[r²SCAN+rVV10] Pb2Cs3Br3Cl4 (space group Immm): cell volume per atom = 39.5 Å³ per atom
[r²SCAN] IrCrTlO6 (space group P312): Cr-projected spin moment magnitude from a calculation with spin-orbit coupling = 1.93 μB, Ir-projected spin moment magnitude from a calculation with spin-orbit coupling = 0.79 μB, O-projected spin moment magnitude from a calculation with spin-orbit coupling = 0.16 μB, spin contribution to the total magnetic moment with SOC = 0.19 μB per formula unit
[r²SCAN] RhMg2Si3 (space group P63/mmc): ε2 at 0.5 eV excluding the intraband (Drude) term = 45, ε2 at 0.75 eV excluding the intraband (Drude) term = 29, ε2 at 1 eV excluding the intraband (Drude) term = 25, ε2 at 1.25 eV excluding the intraband (Drude) term = 21, ε2 at 1.5 eV excluding the intraband (Drude) term = 22, ε2 at 2 eV excluding the intraband (Drude) term = 29
[r²SCAN] PdLaCaGe2 (space group C2/m): real part of the dielectric function at 633 nm = 2.3, dielectric loss factor ε″ at 633 nm wavelength = 14
[r²SCAN] CoWSi (space group Pnma): formation enthalpy = -0.30 eV per atom
[r²SCAN] Ag3La5 (space group P4/mmm): La–Ag nearest-neighbor distance = 3.27 Å
[r²SCAN+SOC] Al3Fe4Mn (space group P4/mmm): spin-only magnetisation = 0.44 T
[r²SCAN] FeTi3C (space group Cmcm): cell volume per atom = 13.4 Å³ per atom
[r²SCAN] Mg3Pd4Ga2 (space group P-3m1): spectral width of the indefinite-permittivity range = 0.00 eV, average interband contribution to Im(ε) in the 800–2500 nm range = 21
[r²SCAN] AgIrLa2C (space group P4/mmm): real part of the dielectric function at 633 nm = -5.9, dielectric loss factor ε″ at 633 nm wavelength = 16
[r²SCAN] RhCuSe2 (space group P21/m): calculated direct gap Eg^dir = 0.72 eV
[r²SCAN+U] Hf2MnSr3O9 (space group P-3m1): magnetic moment = 0.00 μ_B/atom
[r²SCAN] Fe2RhIr3 (space group Cmcm): Fe 3d PDOS per atom integrated over occupied states = 6.5, Fe 3d-band center vs. EF (occupied states) = -3.35 eV, Rh 4d PDOS per atom integrated over occupied states = 8.3, Rh 4d-band center vs. EF (occupied states) = -3.17 eV, Ir 5d PDOS per atom integrated over occupied states = 7.9, Ir 5d-band center vs. EF (occupied states) = -3.62 eV
[r²SCAN] Mn2Sc (space group Cmcm): formation enthalpy = -0.13 eV per atom
[r²SCAN] Pd4TiZr2As4 (space group Pm): Zr 4d PDOS per atom integrated over occupied states = 3.1, Zr 4d-band center vs. EF (occupied states) = -2.93 eV, Ti 3d PDOS per atom integrated over occupied states = 2.8, Ti 3d-band center vs. EF (occupied states) = -2.18 eV, Pd 4d PDOS per atom integrated over occupied states = 9.2, Pd 4d-band center vs. EF (occupied states) = -3.70 eV
[r²SCAN+U] Fe2AgSr3O8 (space group Pmm2): Fe–O nearest-neighbor distance = 1.89 Å, Ag–O nearest-neighbor distance = 2.01 Å, Sr–O nearest-neighbor distance = 2.61 Å